First-principles data

AlF<sub>3</sub>* on Al-terminated Ni<sub>2</sub>Al<sub>3</sub>(10-11) by rev-vdW-DF2 -> ΔZPVE on adsorption 0.01 eV, net adsorbate charge (Bader partitioning of the electron density) -1.42 e, adsorbate-induced work function change, one adsorbate per 1.21 nm² 0.79 eV, highest harmonic wavenumber of the adsorbate 810 cm-1